Simulation summary

gallium mononitride (GaN), neutral missing Ga atom (V_Ga), 36-atom supercell by PBE → calculated largest eigenvalue gap in the neighborhood of the Fermi level 1.088 eV, calculated HOMO-LUMO gap 0.148 eV [measured: undoped GaN (wurtzite, P63mc): band gap 3.39 eV (298 K)]
AlGa3N2As2 (space group Fmm2, No. 42) by revPBE+D3(BJ) → atomic volume 16 Å^3/atom
Ge5C3 (space group P-43m, No. 215) by r2SCAN → longitudinal sound speed in the polycrystalline material 6.995 km s⁻¹, transverse wave speed cT in a polycrystalline solid 4.338 km s⁻¹, elastic-constant Debye temperature TD 585.7 K
VNbO4 (space group Pmn2_1, No. 31) by PBE (remark: doubtful) → heat of formation -2.5 eV/atom
CrGeTe2 (100) (space group Pnnm, No. 58), film thickness 6.8 Å by LDA → magnetic moment 1.0 μB per atom
Nb3SnSe6S2, sheet by WC → work function φ 5.2 eV
Ir2PdNiSi2Ge2 (space group Pm, No. 6) by MACE-MPA-0 (machine-learned potential) → heat of formation -0.4 eV/atom
ordered Zr0.5Ti0.5Si (space group Pmn2_1, No. 31) by LDA → atomic volume 16 Å^3/atom
Cd3ZnS2Se2 (space group Cm), (010) surface, 10.3 Å film by PBEsol → calculated energy band gap 1.7 eV
rock-salt cadmium monoxide (001), film thickness 20.9 Å by PW91 (remark: doubtful: it includes the strain energy of another functional's geometry) → specific surface energy 0.6 J/m2 [measured: CdO (Fm-3m): mean surface energy 0.5 J/m² (rough surface enthalpy from heat of dissolution of powder, heat of solution calorimetry)]
theta-aluminum(III) oxide by PBE0@PBE → calculated largest eigenvalue gap in the neighborhood of the Fermi level 7.211 eV, calculated HOMO-LUMO gap 7.211 eV [measured: band gap 7.4 eV (θ)]
AgAlSSe (space group Cc), (010) surface, 8.3 Å film by PBE → ionization potential (IP) 5.7 eV
CoCuSn2 (space group P-3m1, No. 164), Zn atom occupying a Co lattice site (Zn_Co), dopant: Zn, 25% by r2SCAN → lattice parameter a 4.058 angstrom, cell parameter along the c axis 5.067 angstrom, average distance from the impurity site to the 8 nearest atoms 2.694 angstrom, per-atom volume change ΔV/V0 2.954 %
ordered Sn0.25Si0.75 (110) (space group C2/m, No. 12), 7.7-Å-thick slab passivated with hydrogen by PBE0@PBE → electron affinity (EA) 2.8 eV
In5GaSe6 (space group Cm), sheet, 2 layers by LDA (remark: doubtful) → electron affinity (EA) 4.6 eV
Mg4CoNi (space group C222, No. 21) by MACE-MPA-0 (machine-learned potential) → heat of formation -0.1 eV/atom
In2GaAs2Sb (space group P3m1, No. 156), Sn atom occupying an In lattice site (Sn_In) (next to 4 As), dopant: Sn, 25% by LAK → near-Fermi-level density of states (DOS, window half-width ≈ 0.4 eV) 0.173 states/eV per atom
BN (space group P-6m2), Si substituting for N (site 1 of 2), 1 in 24 by r2SCAN+rVV10 → net spin magnetic moment per cell 1 Bohr magnetons, maximum site-projected spin moment 0.135 Bohr magnetons
YNbSe6, sheet by PBE → calculated energy band gap 0.0 eV
ordered Ga0.75Al0.25N (010) (space group C2/m, No. 12), film thickness 4.5 Å by r2SCAN+D4 → specific surface energy 3.0 J/m2
Hf2TiMoC4 (space group C2/m), (010) surface, 6.3 Å film by PBEsol → specific surface energy 3.4 J/m2
AlCu3, (111) film, about 8 Å thick, with In for the outermost Al by PBE (remark: doubtful) → near-Fermi-level density of states (DOS, window half-width ≈ 0.2 eV) 0.391 states/eV per atom
BiSbSe3 (space group Cm, No. 8), two-dimensional structure, 1 layer thick by PBE+D3 → calculated min. direct gap 1.020 eV
ordered Ta0.5Nb0.5Ru (space group P4/mmm, No. 123) by PBE → C13 177.9 GPa, C33 324.4 GPa, C44 72.85 GPa
ordered GaP0.4As0.6 (100) (space group Imm2, No. 44), film thickness 5.9 Å by PBEsol → ionization potential (IP) 5.2 eV
AlInGa2P3As (space group Pm) by PBEsol → lattice parameter a 6.873 angstrom, b lattice parameter 3.965 angstrom, cell parameter along the c axis 6.884 angstrom
alpha-CsCl (space group Pm-3m), (110) surface, 8.6 Å film by WC → electron affinity (EA) 0.9 eV
TaRuSb (space group F-43m, No. 216), Mo atom occupying a Ta lattice site (Mo_Ta), 1 out of 8 by PBEsol (remark: doubtful) → substitutional energy 1.4 eV
iron monoboride (FeB), (001)-oriented film, around 8 angstroms thick, outermost iron swapped out for nickel by PBE → work function φ 5.0 eV
ordered Sc0.8In0.2N (space group I4/m, No. 87) by PBE → bulk modulus B0 190 GPa
ordered MoS1.5Se0.5 (space group C2/m, No. 12), two-dimensional structure, 1 layer thick by rev-vdW-DF2 (remark: doubtful) → ionization potential (IP) 5.8 eV
NiPt (11-20) (space group P-6m2, No. 187), film thickness 9.5 Å by MACE-MPA-0 (machine-learned potential) → specific surface energy 1.9 J/m2